Simulation summary

RPBE//rev-vdW-DF2 gives the reaction tmm* → CH2C(CH)CH2* + H* on Ru(10-15) (tmm: trimethylenemethane) an energy barrier for the surface reaction from the adsorbed initial state of 0.84 eV.
r2SCAN+rVV10//rev-vdW-DF2 predicts that the reaction Mo((CH3)3CN)2(CH3)Cl* → Mo((CH3)3CN)2Cl* + CH3* on Mo(110) (remark: the same calculation in rev-vdW-DF2 missed its lab check; a ligand is bound by another atom than usual; further bonds break past the saddle) has an energy barrier for the surface reaction from the adsorbed initial state of 0.21 eV.